crystal	symmetry	theory	net moment [μB/atom]
Rb₂CeO₃	C2/m	r2SCAN	0.0